{"formula": "the reaction Rh(EtCp)(cod)* → Rh(cod)* + (EtCp)* on Rh(211)", "case": "cod: 1,5-cyclooctadiene", "xc": "rev-vdW-DF2", "remark": "this method missed its lab check; the barrier may be far too high, as the path may not begin at the reactant's lowest pose", "activation barrier from the adsorbed reactant [eV]": 0.45, "energy of the transition state relative to the gas-phase reactant [eV]": -2.79}
{"formula": "bare W(110) surface", "case": "MoO2Cl2 adsorbed on a full inhibitor layer of butanethiol (bound by BuSH → C4H9* + S* + ½ H2; 2.7 per nm²), less one molecule per cell,, simulation cell cross-section 1.48 nm²", "xc": "transition-state theory on r²SCAN+rVV10", "remark": "not checked against measurements; with estimated vibrations", "Arrhenius activation energy of molecular desorption (400 °C) [eV]": 3.90, "log10 of the prefactor of molecular desorption in s⁻¹ (400 °C)": 18.0, "log10 of the rate constant of molecular desorption in s⁻¹ (250 °C)": -19.6, "log10 of the rate constant of molecular desorption in s⁻¹ (400 °C)": -11.2, "log10 of the rate constant of molecular desorption in s⁻¹ (550 °C)": -5.9}
{"formula": "Σ51 (551)[1-10] symmetric tilt grain boundary in CsCl-type RuAl", "xc": "PBEsol", "remark": "not checked against measurements; the work of separation may be too high; may not be converged; may depend on the cell's size", "work of separation [J/m²]": 3.88}
{"formula": "Mo(CO)6 adsorbed on bare β-Mo2N(001)", "case": "coverage 0.69 per nm², intact", "xc": "r²SCAN+rVV10", "remark": "the surface is metastable, as it has a lower form; at best metastable, as a reacted form is lower in r2SCAN+rVV10", "net Bader charge on the adsorbate [e]": -2.70, "work function change on adsorption [eV]": 0.89}
{"formula": "bare Si(100), with buckled dimers (p(2×2)) versus amorphous Si2N2O with 1.7 NH2, 3.4 OH and 3.4 NH per nm²", "case": "initial uptake of BCl3 with no inhibitor, precursor pressure at the surface 10 Pa", "xc": "transition-state theory on rev-vdW-DF2//r²SCAN+rVV10 (no better than guessing on published processes)", "remark": "this method missed its lab check on sticking probabilities; first steps on ideal surfaces, not a film's selectivity; one patch of a glass that a learned potential made; the slab has a lower form; this approach missed its lab check on selectivity; uptake on bare Si may be too high", "log10 of the uptake rate on bare Si over that on Si2N2O (400 °C)": -0.8}
{"formula": "elementary step COH* → CO* + H* at the Co/Si-terminated (110) surface of CoSi2", "xc": "r²SCAN+rVV10//rev-vdW-DF2", "remark": "not checked against measurements", "reaction energy (each species adsorbed separately) [eV]": -1.28}
{"formula": "the reaction CH2C* → CH2* + C* on N/Ti-terminated TiN(100)", "xc": "rev-vdW-DF2", "remark": "not checked against measurements", "reaction energy (each species adsorbed separately) [eV]": 1.85}
{"formula": "4H-SiC", "case": "V_C defect, 4H polytype, charge -1, spin 1/2, on the quasi-cubic site of C, about Cs symmetry, nucleus: Si with 3 C at 1.95 to 2.07 Å and 1 Si at 2.55 Å, 2.77 Å from the atom with the most spin", "xc": "r²SCAN on HSE06 geometries", "net spin on the atom (in its Voronoi cell) [electrons]": 0.107}
{"formula": "gas-phase reaction Hf(NMe2) → Hf + NMe2", "xc": "PBE0-D3(BJ)", "remark": "not checked against measurements; spin-orbit coupling is treated only roughly", "bond dissociation enthalpy at 298 K [kJ/mol]": 337.4, "reaction entropy at 298 K and 1 bar [J/(mol K)]": 132}
{"formula": "cleavage of the Si–O bond in SiF3-OSi(CH3)3 (a model cluster for a silylated oxide or low-k dielectric) by aqueous HF2⁻", "case": "3 additional explicit H₂O, etchant at 1 mol L⁻¹, associative reaction path", "xc": "PBE0-D3(BJ)/SMD//B3LYP-D4", "remark": "this method missed its lab check", "Gibbs energy of the reactant complex relative to the separated reactants (25 °C) [kJ/mol]": 33.9, "Gibbs energy of the first intermediate relative to the separated reactants (adduct, 25 °C) [kJ/mol]": -4.3, "Gibbs energy of the second transition state relative to the separated reactants (Si-F forms and 4 H transfers, 25 °C) [kJ/mol]": 29.1, "Gibbs energy of the second intermediate relative to the separated reactants (adduct, 25 °C) [kJ/mol]": -16.0, "Gibbs energy of the third transition state relative to the separated reactants (Si-O breaks, 25 °C) [kJ/mol]": 5.8, "Gibbs energy of the product complex relative to the separated reactants (25 °C) [kJ/mol]": -14.1}
{"formula": "α-quartz SiO2(0001) with 9.7 geminal silanols per nm²", "case": "Hf atom (bonded to 4 I, and to O of the surface) of intact adsorbed HfI4, coverage 0.70 per nm²", "xc": "r²SCAN ΔSCF on r²SCAN+rVV10 geometries", "remark": "not checked against measurements; less sure for a transition metal in a compound", "core-level Hf 4f7/2 binding-energy shift (relative to Hf bonded to 4 I in gaseous HfI4) [eV]": -0.69, "initial-state part of the Hf 4f7/2 shift (relative to Hf bonded to 4 I in gaseous HfI4) [eV]": -0.06, "final-state (screening) part of the Hf 4f7/2 shift (relative to Hf bonded to 4 I in gaseous HfI4) [eV]": -0.63}
{"formula": "antipolar Pbca phase of HfO2 with Y and Ta substituted on 6.25% and 6.25% of the cation sites, respectively", "case": "stress-free, Hf28Y2Ta2O64 SQS supercell, one configuration", "xc": "r2SCAN", "remark": "not checked against measurements", "shortest edge of the pseudocubic cell [Å]": 5.019, "middle edge of the pseudocubic cell [Å]": 5.074, "longest edge of the pseudocubic cell [Å]": 5.235}
{"formula": "AlN", "sg": "P63mc", "case": "periodically ordered alloy containing 1 Sb_N per 8 N lattice sites, wurtzite-type, uncharged Al8N7Sb cell in space group P3m1, [0001] tensile loading with all other stresses relaxed to zero", "xc": "HSE06 on r²SCAN geometries", "remark": "not checked against measurements; earlier instabilities weren't tested", "ideal tensile strength (estimated at r2SCAN's peak strain) [GPa]": 22.0}
{"formula": "gas-phase silyl group transfer between AlH(CH3)2 and Si2H6 producing AlH(SiH3)(CH3) and SiH3CH3", "xc": "ωB97M-V//ωB97X-D3(BJ)", "remark": "not checked against measurements", "reaction enthalpy at 298 K [kJ/mol]": 3.3, "Gibbs energy of reaction at 100 °C and 1 bar [kJ/mol]": 0.0, "Gibbs energy of reaction at 200 °C and 1 bar [kJ/mol]": -0.8, "Gibbs energy of reaction at 300 °C and 1 bar [kJ/mol]": -1.5, "Gibbs energy of reaction at 400 °C and 1 bar [kJ/mol]": -2.2}
{"formula": "amorphous In-Ga mixed oxide with a molar In-to-Ga ratio of 3:1", "case": "nearest metal to an H on metal at an O vacancy holding one H (charge +1)", "xc": "r²SCAN ΔSCF", "remark": "not checked against measurements; a learned potential made the glass; some sites include a lasting rearrangement of the glass", "scatter (1σ) of the core-level In 3d binding-energy shift (over 5 sites where that is In) [eV]": 0.11}
{"formula": "GaAs", "sg": "F-43m", "case": "periodically ordered alloy containing 1 P_As per 4 As lattice sites, charge-neutral Ga4As3P cell with P-43m symmetry, under [111] uniaxial tensile stress, remaining stresses zero", "xc": "RPBE", "remark": "not checked against measurements; earlier instabilities weren't tested", "ideal tensile strength (first peak of the true stress) [GPa]": 10.2, "engineering tensile strain at the peak stress [%]": 14.1, "change in the ideal tensile strength from the pure host's [%]": 6.2}
{"formula": "bare α-Al2O3(0001)", "case": "ordered monolayer of the carboxylic acid C13H10O2 (R-COOH → RCOO* + H*, R = biphenyl-4-yl, H* on a surface anion), 3.41 molecules per nm², 2 per cell", "xc": "rev-vdW-DF2", "remark": "this kind of calculation missed its lab check; such changes were mostly too negative", "change in work function on coating (the step in the vacuum level, with no band bending) [eV]": -1.33}
{"formula": "electron-impact cracking of HfOI2 gas to HfOI⁺ + I + 2e⁻", "xc": "r²SCAN-D4//ωB97X-D3(BJ)", "remark": "not checked against measurements", "thermochemical threshold energy at 0 K [eV]": 11.08}
{"formula": "Au", "sg": "Fm-3m", "case": "Zn_Au at the ISF on the (111) plane", "xc": "r²SCAN (VASP)", "remark": "this method missed its lab check", "change in the fault energy per 1% of sites (estimated for a dilute random solution) [mJ/m²]": -1.8}
{"formula": "Si(111) with every top Si atom bearing a single H", "case": "etch step (*Si)SiF3 + HF(g) + NH3(g) → *SiH + NH3(g) + SiF4(g) (HF breaking the last Si-Si back bond, with NH3 as the proton's relay; once the site has reacted with 2 HF), 1.15 nm^2 surface supercell", "xc": "HSE06-D3(BJ)//r²SCAN+rVV10 with a CCSD(T) cluster correction", "remark": "not checked against measurements", "co-adsorption energy of both molecules before reaction (negative if bound) [eV]": -0.79, "reaction energy (from the separated reactants to the separated products) [eV]": -1.83, "reaction energy (from the separated reactants to the adsorbed products, before desorption) [eV]": -2.22, "desorption energy of both gaseous products [eV]": 0.40}
{"formula": "surface reaction CHCHCHCHCCHC* + O* ⟶ CCHCHCHCCHC* + OH* on the Ir(111) slab", "xc": "optB88-vdW//rev-vdW-DF2", "remark": "not checked against measurements", "reaction energy (each species adsorbed separately) [eV]": 0.16}
{"formula": "elementary step CH3N* → CH2N* + H* on the Si-terminated (011) surface of PtSi (axes b < a < c)", "xc": "harmonic transition-state theory on r²SCAN+rVV10//rev-vdW-DF2", "remark": "the same calculation in rev-vdW-DF2 missed its lab check on barriers", "log10 of the backward rate constant in s⁻¹ (300 °C, per site at unit coverages)": 3.9}
{"formula": "BaRh3Pb6", "sg": "Cmcm", "case": "DFT-r2SCAN optimised structure, c0 < a0 < b0", "xc": "r²SCAN with spin–orbit coupling + Boltzmann transport with a constant mean free path", "remark": "the same calculation in r2SCAN missed its lab check; the mean Hall coefficient's sign depends on the scattering that is assumed; so anisotropic that a polycrystal's value can lie far from the mean", "ordinary weak-field Hall coefficient at 295 K (negative if electron-like) (field along a) [×10⁻¹⁰ m³/C]": 2.45, "ordinary weak-field Hall coefficient at 295 K (negative if electron-like) (field along b) [×10⁻¹⁰ m³/C]": 0.809, "ordinary weak-field Hall coefficient at 295 K (negative if electron-like) (field along c) [×10⁻¹⁰ m³/C]": 12.3, "ordinary weak-field Hall coefficient at 295 K (negative if electron-like) (averaged over directions) [×10⁻¹⁰ m³/C]": 5.20}
{"formula": "clean monoclinic HfO2(-111) surface", "case": "C atom (bonded to 3 H and N; C-N 1.49 Å) of intact adsorbed SiMe3(NMe2), surface coverage 0.76 nm⁻²", "xc": "HSE06 ΔSCF on r²SCAN+rVV10 geometries", "remark": "not checked against measurements", "core-level C 1s binding-energy shift (relative to C bonded to 3 H and N in gaseous SiMe3(NMe2)) [eV]": -0.38}
{"formula": "B–Ba pair (neutral atoms, isolated)", "case": "lowest potential curve found, separated-atom asymptote set to zero", "xc": "scalar-relativistic CCSD(T)", "remark": "not checked against measurements", "interaction energy (0.15 Å apart) [eV]": 9156.3, "interaction energy (0.2 Å apart) [eV]": 5311.6, "interaction energy (0.25 Å apart) [eV]": 3297.1, "interaction energy (0.3 Å apart) [eV]": 2174.8, "interaction energy (0.35 Å apart) [eV]": 1517.0, "interaction energy (0.4 Å apart) [eV]": 1103.4}
{"formula": "H_O (one H on an O site) in amorphous In-Ga-Zn oxide with In:Ga:Zn = 3:2:1", "xc": "DD-PBE0", "remark": "a learned potential made the glass; not checked against measurements; in r2SCAN it would probably ionise first at some sites", "standard deviation over sites of the lowest single-hop barrier (charge +1, from H on metal to a hydroxyl) [eV]": 0.49, "standard deviation over sites of the lowest single-hop barrier (charge +1, H moves among the metals) [eV]": 0.71}
{"formula": "native oxide of molybdenum, modeled as amorphous MoO3 with 4.1 OH per nm²", "case": "reaction butanal → C4H7O* + H* (as an enolate), simulation cell cross-section 1.46 nm²", "xc": "rev-vdW-DF2//r²SCAN+rVV10", "remark": "r2SCAN+rVV10 missed its lab check on barriers; one patch of a glass that a learned potential made", "activation barrier (from the adsorbed state) [eV]": 1.33, "transition-state energy (relative to the separated reactants) [eV]": 0.35}
{"formula": "anatase TiO2 with 4 Y for Ti and 2 O vacancies in 8 formula units", "case": "lowest arrangement found, stress-free, space group C2/c", "xc": "r²SCAN+rVV10", "remark": "not checked against measurements; the anatase cell is probably only metastable; the anatase cell is partly reconstructed", "effective coordination number of Y": 5.9, "largest displacement of Y from its ideal site [Å]": 1.36, "largest displacement of O from its ideal site [Å]": 1.63}
{"formula": "gaseous SiF2ClI", "case": "name: chlorodifluoroiodosilane", "xc": "ωB97M-V//ωB97X-D3(BJ)", "root-mean-square radius of the extra electron's orbital in the relaxed anion [Å]": 2.3}
{"formula": "amorphous InGaZnO4 quenched at 3 K/ps", "case": "Zn atom (bonded to 4 O; 3.12 Å from the defect) at an O vacancy (charge 0; the missing O was bonded to 1 Ga and 3 Zn; nearest metals Ga at 1.6 Å, Zn at 1.8 Å, Zn at 1.8 Å, Zn at 3.1 Å and Ga at 3.4 Å)", "xc": "r2SCAN", "remark": "such values missed their lab check; a learned potential made the glass", "quadrupole coupling C_Q of ⁶⁷Zn [MHz]": -27.7, "field-gradient asymmetry η": 0.57}
{"formula": "S at the coincidence interface of Ir(111) with Ti-terminated TiN(111)", "case": "one solute atom per 1.02 nm², matched at 16:13 surface cells, rotated by 13.9°, TiN strained by 0.8% and 0.8%", "xc": "RPBE", "remark": "the same calculation in r2SCAN missed its lab check; an idealized interface, with no sites tried inside the TiN; the conductor would break within itself first", "Rice-Wang change in the work of separation per solute atom (negative if embrittling) (solute on the TiN fracture surface) [eV]": -5.01}
{"formula": "nickel replacing one aluminum atom in the outermost layer of the (111) surface of Al3Sc terminated by aluminum and scandium", "case": "nickel relaxes away from the ideal site", "xc": "rev-vdW-DF2", "remark": "this method missed its lab check on pure metals", "substitution energy (Ni taken from ferromagnetic solid Ni, Al returned to solid Al) [eV]": 0.36, "segregation energy (from the like site 4.9 Å deep, negative if this site is favored) [eV]": 0.33}